{"formula": "VTiO4", "sg": "I-4m2, no. 119", "xc": "DFT (LDA)", "density of states within about 0.2 eV of the Fermi energy [states/eV per atom]": 0.547, "spin polarization ratio near the Fermi energy [%]": 89.11, "largest atomic spin magnetic moment [μ_B]": 0.860}
{"formula": "Nb3SnS8", "case": "sheet", "xc": "DFT (LDA)", "density of states within about 0.2 eV of the Fermi energy [states/eV per atom]": 0.478}
{"formula": "PdCo6", "sg": "C2/m, no. 12", "case": "under biaxial strain of -3% in the (100) plane", "xc": "WC", "density of states within about 0.2 eV of the Fermi energy [states/eV per atom]": 1.044, "spin polarization ratio near the Fermi energy [%]": -69.04, "largest atomic spin magnetic moment [μ_B]": 1.670}
{"formula": "molybdenum", "xc": "DFT-r2SCAN", "density of states within about 0.2 eV of the Fermi energy [states/eV per atom]": 0.566, "average Fermi velocity [10⁵ m/s]": 8.266, "modulus of rigidity (Hill average) [GPa]": 125.8, "E_Hill [GPa]": 327.2, "stiffness matrix element C11 [GPa]": 491.8, "stiffness matrix element C12 [GPa]": 165.0, "observed": "shear modulus = 116 GPa (bcc), Young's modulus = 329 GPa (bcc), C11 = 463.7 GPa (single crystal, 273 K), C12 = 176 GPa (single crystal, 293 K, ultrasonic)"}
{"formula": "LiCuF2", "sg": "P4/mmm", "xc": "r²SCAN+D3(BJ)", "remark": "doubtful", "density of states within about 0.2 eV of the Fermi energy [states/eV per atom]": 0.104}
{"formula": "InBiH6", "sg": "Fm-3m, no. 225", "xc": "DFT-PBEsol", "density of states within about 0.2 eV of the Fermi energy [states/eV per atom]": 0.114}
{"formula": "W2HfCN2", "sg": "I4/mmm", "xc": "DFT (LDA)", "density of states within about 0.2 eV of the Fermi energy [states/eV per atom]": 0.472}
{"formula": "Sc", "sg": "Fm-3m", "xc": "SCAN", "density of states within about 0.2 eV of the Fermi energy [states/eV per atom]": 1.841, "average Fermi velocity [10⁵ m/s]": 2.800}
{"formula": "CuSrCdO3", "sg": "Imm2, no. 44", "xc": "DFT-PBE", "density of states within about 0.2 eV of the Fermi energy [states/eV per atom]": 0.120}
{"formula": "Bi2Ni", "sg": "C2/m, no. 12", "case": "-2.4% equibiaxial strain in (001), other strain components zero", "xc": "DFT-PBE", "density of states within about 0.2 eV of the Fermi energy [states/eV per atom]": 0.454, "E_strained − E_unstrained [meV/atom]": 10.42, "average of the two in-plane principal stresses (tension taken as positive) [GPa]": -2.992}
{"formula": "MoTeO4", "sg": "Cmmm", "xc": "WC", "density of states within about 0.2 eV of the Fermi energy [states/eV per atom]": 0.301, "spin polarization ratio near the Fermi energy [%]": 74.06, "largest atomic spin magnetic moment [μ_B]": 1.552}
{"formula": "HfTiCN", "sg": "R3m, no. 160", "xc": "RPBE", "density of states within about 0.2 eV of the Fermi energy [states/eV per atom]": 0.309, "average Fermi velocity [10⁵ m/s]": 6.433}
{"formula": "RuPdPt2Si4", "sg": "Pm, no. 6", "xc": "PW91", "density of states within about 0.2 eV of the Fermi energy [states/eV per atom]": 0.278}
{"formula": "L12 Ni3Cu", "xc": "DFT-PBE", "remark": "doubtful", "density of states within about 0.2 eV of the Fermi energy [states/eV per atom]": 1.213, "average Fermi velocity [10⁵ m/s]": 2.630, "spin polarization ratio near the Fermi energy [%]": -64.51}
{"formula": "lanthanum(II) bromide", "case": "2D sheet, biaxial in-plane strain ε = +4%", "xc": "r²SCAN+D3(BJ)", "density of states within about 0.2 eV of the Fermi energy [states/eV per atom]": 1.565}
{"formula": "Nb3TaAs2P2", "sg": "Cm, no. 8", "case": "under biaxial strain of -2% in the (001) plane", "xc": "revPBE", "density of states within about 0.2 eV of the Fermi energy [states/eV per atom]": 0.163}